We ran optPBE-vdW on the (11-20) surface of Ba2PtNi [R3m] (6.5 Å film) (remark: doubtful: it includes the strain energy of another functional's geometry) and found that its surface energy is 0.65 J m⁻².